With PET-OMAD-S (machine-learned potential), we obtain for CuYSn [P63mc] (remark: without LO-TO splitting) a highest phonon wavenumber at q = 0 (without LO–TO splitting) of 191 1/cm.
With PET-MAD-S 1.6 (machine-learned potential), we obtain for trigonal Bi1 Br6 Cs1 Pb1 [P312, No. 149] (remark: without LO-TO splitting) a highest phonon wavenumber at q = 0 (without LO–TO splitting) of 153 1/cm.
Calculations on hexagonal Ga3 Ge2 Mg3 Ru1 [P-62m, No. 189] with r2SCAN+SOC yield a mean density of states in a window of roughly ±0.2 eV centred on EF of 0.251 states/eV per atom.
Calculations on Ta5NbC3 [P3m1] with GGA-PBEsol (remark: without LO-TO splitting) yield a highest phonon wavenumber at q = 0 (without LO–TO splitting) of 665 1/cm.